First-principles data

DFT-r2SCAN predicts that Ce2Ta3Nb3S12 (P-62m) (temperature: 300) has a Γ_4ph/Γ_total of heat-carrying phonons at room temperature (r2SCAN, BTE) of 5.8 % and a r2SCAN BTE mean free path Λ_50 at 50% thermal conductivity accumulation at room temperature of 62.5 nm.
r2SCAN+U predicts that Ni5GeO8 (C2/m) has a ΔH_f of -1.3 eV atom⁻¹.
DFT-r2SCAN predicts that Na4Li2GeSbS2 (I4/mmm) has a V/N of 21 A^3/atom.
r2SCAN+rVV10 gives Be5PoTe4 (R3m) a net magnetization of 0.0 μB/atom.